When MgVSe2 [R-3m] (bands: r2scan) is calculated with constrained RPA (on r²SCAN's bands without spin), the repulsion U in the frontier d bands by constrained RPA is 2.3 eV, the Hund's coupling J in the frontier d bands by constrained RPA is 0.38 eV, the ratio U/W of the frontier d bands by constrained RPA is 1.46 and the ratio of the cost of moving an electron between two ions to its orbitals' spread by hopping is 1.99.

We ran constrained RPA (on r²SCAN's bands without spin) on orthorhombic perovskite CaCrO3 (bands: r2scan) and found that its repulsion U in the frontier d bands by constrained RPA is 2.8 eV, its Hund's coupling J in the frontier d bands by constrained RPA is 0.41 eV, its ratio U/W of the frontier d bands by constrained RPA is 1.32 and its ratio of the cost of moving an electron between two ions to its orbitals' spread by hopping is 0.99.